{"formula": "iridium", "sg": "No. 225", "case": "Be diffusion via vacancies, on the Ir sublattice, in a pair with one Ir vacancy", "xc": "optB86b-vdW on r2SCAN geometries", "remark": "not checked against measurements", "barrier to long-range 3D migration [eV]": 1.69, "peak energy of the highest impurity–vacancy exchange step, measured from the most strongly bound impurity–vacancy pair [eV]": 0.22, "E_b(solute–vacancy), with E_b > 0 for attraction [eV]": -0.09}
{"formula": "diffusion of the interstitial O along the coincidence interface of Al3Sc(111) with Ru(0001)", "case": "3:13 surface unit cells, twist angle 16.1°, in-plane strain in Ru of 2.7% and 2.7%", "xc": "RPBE", "remark": "the same calculation in r2SCAN missed its lab check; an idealized interface", "migration barrier along [10-1] [eV]": 0.50, "migration barrier along [-12-1] [eV]": 0.50, "lowest-direction migration energy relative to bulk [eV]": -0.02, "migration barrier in the easiest direction minus the bulk's, plus the segregation energy [eV]": -0.49}
{"formula": "NbN", "sg": "P-6m2", "case": "Ge migration by the vacancy mechanism, on N's site, paired with a vacancy of N", "xc": "DFT (r2SCAN)", "remark": "not checked against measurements; a structure wasn't relaxed in its final electronic state; activation energies built on it missed their lab check", "activation energy for migration within the (001) plane [eV]": 4.05, "upper-bound activation energy for migration in three dimensions [eV]": 5.81, "peak energy of the highest impurity–vacancy exchange step, measured from the most strongly bound impurity–vacancy pair [eV]": 3.03}
{"formula": "hafnium dioxide", "sg": "No. 29", "case": "Cr_i diffusion, path: the lowest for long-range travel along one line, charge 0", "xc": "DFT (PBEsol)", "remark": "a change of spin could lower the barrier; not checked against measurements", "diffusion energy barrier [eV]": 2.62, "pressure derivative of the migration barrier, dE_m/dP [Å3]": 4.6}
{"formula": "niobium trialuminide", "sg": "No. 139", "case": "Mn diffusion via vacancies, on the Al sublattice, in a pair with one Al vacancy", "xc": "optB86b-vdW on r2SCAN geometries", "remark": "not checked against measurements; activation energies built on it missed their lab check", "activation energy for migration within the (001) plane [eV]": 1.17, "upper-bound activation energy for migration in three dimensions [eV]": 1.37, "peak energy of the highest impurity–vacancy exchange step, measured from the most strongly bound impurity–vacancy pair [eV]": 1.17}
{"formula": "diffusion of the pair of substitutional Cl and a vacancy on Si sites along the (011) twin boundary in MnP-type NiSi", "xc": "DFT (PBEsol)", "remark": "not checked against measurements", "migration barrier along [100] [eV]": 1.45, "migration barrier along [01-1] [eV]": 1.43, "lowest-direction migration energy relative to bulk [eV]": -0.03, "migration barrier in the easiest direction minus the bulk's, plus the segregation energy [eV]": -0.43}
{"formula": "diffusion of the pair of substitutional Ta and a vacancy on Si sites in bulk C11b MoSi2", "xc": "DFT (r2SCAN)", "remark": "not checked against measurements", "energy barrier for migration [eV]": 1.23}
{"formula": "ScAl", "sg": "No. 221", "case": "Ga diffusion via vacancies, starting from Ga_Sc + V_Sc, lowest-energy pair with Ga moved to the Al site", "xc": "optB86b-vdW on r2SCAN geometries", "remark": "not checked against measurements; the whole cell distorts, so it may depend on the cell's size; an upper bound; activation energies built on it missed their lab check", "barrier to long-range 3D migration [eV]": 1.30, "peak energy of the highest impurity–vacancy exchange step, measured from the most strongly bound impurity–vacancy pair [eV]": 1.02}
{"formula": "divanadium nitride", "sg": "No. 162", "case": "Na diffusion via vacancies, substituting for V, as a complex with a vacant V site", "xc": "RPBE on r2SCAN geometries", "remark": "not checked against measurements; activation energies built on it missed their lab check", "barrier to long-range 3D migration [eV]": 3.12, "peak energy of the highest impurity–vacancy exchange step, measured from the most strongly bound impurity–vacancy pair [eV]": 1.49}
{"formula": "trimolybdenum silicide", "sg": "No. 223", "case": "Ta diffusion via vacancies, on the Mo sublattice, in a pair with one Mo vacancy", "xc": "optB86b-vdW on r2SCAN geometries", "remark": "not checked against measurements; an upper bound; activation energies built on it missed their lab check", "migration energy along [100] [eV]": 3.22, "upper-bound activation energy for migration in three dimensions [eV]": 3.48, "peak energy of the highest impurity–vacancy exchange step, measured from the most strongly bound impurity–vacancy pair [eV]": 0.87}
{"formula": "B1 tantalum(IV) carbide", "case": "migration of the Nb_Ta–V_Ta pair, path: the lowest for long-range travel", "xc": "DFT (PBEsol)", "remark": "not checked against measurements", "diffusion energy barrier [eV]": 5.60}
{"formula": "ruthenium monosilicide", "sg": "No. 221", "case": "Co diffusion via vacancies, on the Si sublattice, in a pair with one Si vacancy", "xc": "DFT (r2SCAN)", "remark": "not checked against measurements; a structure wasn't relaxed in its final electronic state; activation energies built on it missed their lab check", "barrier to long-range 3D migration [eV]": 2.83, "peak energy of the highest impurity–vacancy exchange step, measured from the most strongly bound impurity–vacancy pair [eV]": 2.83}
{"formula": "wolfram", "sg": "No. 229", "case": "Y diffusion via vacancies, on the W sublattice, in a pair with one W vacancy", "xc": "DFT (r2SCAN)", "remark": "not checked against measurements", "barrier to long-range 3D migration [eV]": 2.12, "peak energy of the highest impurity–vacancy exchange step, measured from the most strongly bound impurity–vacancy pair [eV]": 0.43, "E_b(solute–vacancy), with E_b > 0 for attraction [eV]": 0.65}
{"formula": "diffusion of the pair of substitutional Cl and a vacancy on Si sites along the (114)[1-10] symmetric tilt grain boundary in C11b WSi2", "xc": "RPBE", "remark": "not checked against measurements", "migration barrier along [1-10] [eV]": 2.00, "migration barrier along [22-1] [eV]": 3.80, "lowest-direction migration energy relative to bulk [eV]": 0.64, "migration barrier in the easiest direction minus the bulk's, plus the segregation energy [eV]": -2.07}
{"formula": "cubic Y2O3", "sg": "Ia-3", "case": "V migration by the interstitial mechanism, path: the lowest for long-range travel, charge +2", "xc": "hybrid DFT (HSE06)", "remark": "not checked against measurements", "diffusion energy barrier [eV]": 2.42, "pressure derivative of the migration barrier, dE_m/dP [Å3]": 4.8}
{"formula": "Ta4N5", "sg": "I4/m", "case": "Re migration by the interstitial mechanism", "xc": "optB86b-vdW on r2SCAN geometries", "remark": "not checked against measurements; a lower path may be missing", "barrier to long-range 3D migration [eV]": 4.89, "highest saddle-point energy along the Re diffusion path relative to bulk Re [eV]": 8.28}
{"formula": "tetragonal germanium oxide", "case": "migration of the Hf_Ge–V_Ge pair, path: the lowest for long-range travel along one line, charge -4", "xc": "DFT (PBEsol)", "remark": "not checked against measurements", "diffusion energy barrier [eV]": 3.08}
{"formula": "diffusion of the pair of substitutional Nb and a vacancy on Al sites along the Σ5 (310)[001] symmetric tilt grain boundary in L12 Al3Sc", "xc": "DFT (r2SCAN)", "remark": "not checked against measurements", "migration barrier along [001] [eV]": 2.09, "migration barrier along [1-30] [eV]": 3.78, "lowest-direction migration energy relative to bulk [eV]": 0.73, "migration barrier in the easiest direction minus the bulk's, plus the segregation energy [eV]": -1.84}
{"formula": "cobalt disilicide", "sg": "No. 225", "case": "Sc diffusion via vacancies, starting from Sc_Co + V_Co, lowest-energy pair with Sc moved to the Si site", "xc": "optB86b-vdW on r2SCAN geometries", "remark": "not checked against measurements; activation energies built on it missed their lab check", "barrier to long-range 3D migration [eV]": 2.20, "peak energy of the highest impurity–vacancy exchange step, measured from the most strongly bound impurity–vacancy pair [eV]": 2.20}
{"formula": "TiTaN2", "sg": "No. 141", "case": "interstitial vanadium diffusion, alloy with an ordered atomic arrangement", "xc": "DFT (r2SCAN)", "remark": "not checked against measurements", "barrier to long-range 3D migration [eV]": 1.02, "highest saddle-point energy along the V diffusion path relative to bulk V [eV]": 7.01}
{"formula": "nickel disilicide", "sg": "No. 225", "case": "W_i diffusion", "xc": "DFT (r2SCAN)", "remark": "not checked against measurements", "barrier to long-range 3D migration [eV]": 5.53, "highest saddle-point energy along the W diffusion path relative to bulk W [eV]": 6.67}
{"formula": "titanium(IV) carbide", "sg": "No. 225", "case": "Ti vacancy migration, self-diffusion", "xc": "optB86b-vdW on r2SCAN geometries", "remark": "not checked against measurements; a lower path may be missing; activation energies built on it missed their lab check", "barrier to long-range 3D migration [eV]": 4.68}
{"formula": "dititanium nitride", "sg": "No. 136", "case": "In diffusion via vacancies, on the Ti sublattice, in a pair with one Ti vacancy", "xc": "optB86b-vdW on r2SCAN geometries", "remark": "not checked against measurements; activation energies built on it missed their lab check", "migration energy along [001] [eV]": 2.33, "upper-bound activation energy for migration in three dimensions [eV]": 2.95, "peak energy of the highest impurity–vacancy exchange step, measured from the most strongly bound impurity–vacancy pair [eV]": 0.65}
{"formula": "RhAl", "sg": "Pm-3m", "case": "In migration by the vacancy mechanism, on Rh's site, paired with a vacancy of Rh", "xc": "optB86b-vdW on r2SCAN geometries", "remark": "not checked against measurements; an upper bound; activation energies built on it missed their lab check", "barrier to long-range 3D migration [eV]": 3.22, "peak energy of the highest impurity–vacancy exchange step, measured from the most strongly bound impurity–vacancy pair [eV]": 0.98}